Computed values

| Compound | System | Theory | Interatomic distance between Se and the closest of the oxygen atoms neighboring it or its unrelaxed position [Å] | Radial force constant for the shortest Se–O contact (counting O atoms neighbouring Se or its unrelaxed site) [eV/Å²] | Interatomic distance between Se and the closest of the gallium atoms neighboring it or its unrelaxed position [Å] | Radial force constant for the shortest Se–Ga contact (counting Ga atoms neighbouring Se or its unrelaxed site) [eV/Å²] | Interatomic distance from Se to its 2nd nearest Ga among the neighbours of Se and of its original site [Å] | k_stretch(Se–Ga) for the 2nd nearest Ga neighbouring Se or its starting site [eV/Å²] |
|---|---|---|---|---|---|---|---|---|
| beta-gallia | Se-for-O substitution (SeO), threefold-coordinated O site with two octahedral Ga neighbors, charge state +2, Se relaxed off-site | PBEsol | 1.87 | 13.0 | 2.36 | 8.4 | 2.43 | 6.6 |